Calculated properties

Compound & Symmetry & System & Method & κ$_{L}$,c (300 K, BTE, HSE06) [W/m·K] \\
\hline
wurtsalt ZrZnN$_{2}$ & - & temperature: 300 & HSE06 & 8.87 \\
GaY$_{3}$O$_{6}$ & R$\bar{3}$, rhombohedral & temperature: 300 & HSE06 & 7.28 \\
YScB$_{2}$O$_{6}$ & R$\bar{3}$, rhombohedral & temperature: 300 & HSE06 & 8.45 \\
ZrCu$_{2}$Se$_{3}$ & C2/m, monoclinic & temperature: 300 & HSE06 & 0.76 \\
ZrHfO$_{4}$ & P2$_{1}$/c, monoclinic & temperature: 300 & HSE06 & 15.97 \\
antiperovskite Li$_{3}$OBr & - & temperature: 300 & HSE06 & 5.17 \\
SnBeAg$_{2}$Te$_{4}$ & I$\bar{4}$2m, tetragonal & temperature: 300 & HSE06 & 1.80 \\
AgCuGa2Te2Se2 & C2 & temperature: 300 & HSE06 & 2.09 \\